First-principles data

Within r²SCAN+U, MgCoMnF6 in C2/m is found to have a density of 3.90 g/cm³ and an energy above competing phases of 8 meV/atom.

Ce3TiBi5 intermetallic in P6_3/mcm was studied in r²SCAN+rVV10, where its density equals 9.75 g/cm³, its energy above competing phases equals -27 meV/atom, its cohesive energy equals 4.27 eV/atom and its states at Fermi level equals 0.48 per eV per atom.

NaBa2NpO6 in Fm-3m was studied in DFT-r2SCAN, where its density equals 6.69 g/cm³, its energy above competing phases equals -20 meV/atom and its cohesive energy equals 5.55 eV/atom.

the calcium nickel technetium oxide CaNiTc2O6 in R3 was studied in r²SCAN+U, where its density equals 5.78 g/cm³ and its energy above competing phases equals 72 meV/atom.

the titanium chromium germanide TiCrGe in P-62m was studied in DFT-r2SCAN, where its density equals 6.34 g/cm³, its energy above competing phases equals 8 meV/atom, its cohesive energy equals 4.46 eV/atom and its states at Fermi level equals 0.42 per eV per atom.

the scandium vanadium oxide Sc2V2O7 in Fd-3m was studied in r²SCAN+U, where its density equals 4.43 g/cm³ and its energy above competing phases equals 56 meV/atom.

As measured, CdGeO3 (diopside type, C2/c) has a density of 5.7 g/cm³ (direct density measurement). Within DFT-r2SCAN, perovskite-type cadmium metagermanate is found to have a density of 7.54 g/cm³, an energy above competing phases of 79 meV/atom and a cohesive energy of 4.26 eV/atom.

GeMo2Si3N8 in P3m1 was studied in DFT-r2SCAN, where its density equals 5.12 g/cm³, its energy above competing phases equals -2 meV/atom and its cohesive energy equals 5.72 eV/atom.